According to GGA-PBEsol, Co3 Hf1 Zr2(10-10) surface in #164 (3.8 Å film) has a work function of 3.4 eV.
At the r²SCAN+SOC level, the (110) surface of IrRh2Pt in P4/mmm (5.7 Å film) shows a work function of 5.3 eV.
According to HISS, Bi1 La1 Y1(100) surface in #129 (6.9 Å film) has a work function of 3.1 eV.
At the GGA-PBEsol level, H2 Hf2 Pd1(101) surface in #139 (9.2 Å film) shows a work function of 3.7 eV.
At the LDA level, Ag1 Cu2 Ru1(11-20) surface in #156 (8.0 Å film) (remark: doubtful) shows a work function of 4.5 eV.
At the HSE level, Ag8 In1(100) surface in #139 (17.3 Å film) shows a work function of 4.0 eV.
At the vdW-DF-C09 level, Rh1 Ti2(001) surface in #139 (19.4 Å film) shows a work function of 3.4 eV.
At the HSE12s level, In2 Sb1 Ti5(100) surface in #139 (8.3 Å film) shows a work function of 4.2 eV.
At the HLE17 level, a (110)-oriented slab of Au1 Sn1 (about 15 Å thick) shows a work function of 4.9 eV.
At the GGA-PBEsol level, Al4 Ni1 Pt2(10-10) surface in #166 (4.8 Å film) shows a work function of 4.5 eV.
At the LDA level, the (11-20) surface of LuScO2 in R-3m (6.9 Å film) shows a work function of 2.9 eV.
According to WC, a (100)-oriented slab of Ge1 Y1 Zr1 (about 8 Å thick (on the ordered crystal's own axes)) has a work function of 2.8 eV.
At the optB88-vdW level, Al4 Mg2 Sr3(010) surface in #12 (7.2 Å film) shows a work function of 3.0 eV.
At the HSE level, In1 N2 Sb1 Ti4(11-20) surface in #187 (6.3 Å film) shows a work function of 3.6 eV.
At the HISS level, Mo2 Nb3 W2(10-11) surface in #166 (7.7 Å film) shows a work function of 4.2 eV.
According to r²SCAN+SOC, the (11-20) surface of MgIr2Sn2 in P-3m1 (8.9 Å film) has a work function of 4.4 eV.
According to HSE, C3 Hf1 Nb1 W1(11-20) surface in #156 (4.7 Å film) has a work function of 3.9 eV.
At the HSEsol level, Co1 Ge1 Sn1(110) surface in #216 (10.4 Å film) shows a work function of 4.7 eV.
At the GGA-PBEsol level, a (10-10)-oriented slab of Mn3 Sn1 (about 9 Å thick, with Pb for the outermost Sn) (remark: doubtful) shows a work function of 4.3 eV.
According to LDA, Mo2 Ta1(110) surface in #123 (4.5 Å film) has a work function of 4.7 eV.
According to HSE, a (110)-oriented slab of Au2 Nb3 (about 10 Å thick) has a work function of 4.7 eV.
At the GGA-PBEsol level, Ti1 Zn1 Zr4(110) surface in #123 (6.5 Å film) shows a work function of 3.9 eV.
According to HSE, Co3 Fe5 Ni1 Pd1(110) surface in #99 (7.6 Å film) has a work function of 4.7 eV.
At the GGA-PBEsol level, Ni1 Pt3 W1(110) surface in #15 (8.4 Å film) shows a work function of 5.1 eV.
According to HSE, the (001) surface of La3Ga2Ge4 in C2/m (8.5 Å film) has a work function of 3.9 eV.
At the MS0 level, a (0001)-oriented slab of Ca2 Mg4 Zn1 (about 15 Å thick (on the ordered crystal's own axes)) shows a work function of 3.7 eV.
According to GGA-PBEsol, Fe1 Ge1 O1 S1(010) surface in #19 (7.2 Å film) has a work function of 4.8 eV.
According to GGA-PBEsol, Fe2 Ga1 Mn1(010) surface in #71 (8.0 Å film) has a work function of 4.5 eV.
According to GGA-PBEsol, Ge2 Pt4 Sr3(110) surface in #12 (7.9 Å film) has a work function of 3.3 eV.
According to r²SCAN, Ag2 S6 Te1 V3(10-10) surface in #189 (9.4 Å film) has a work function of 4.7 eV.
According to HSE12s, Au1 Zn5(010) surface in #11 (16.0 Å film) has a work function of 4.0 eV.
According to HSE, the (11-20) surface of V4AuC2S in P-6m2 (6.0 Å film) has a work function of 4.3 eV.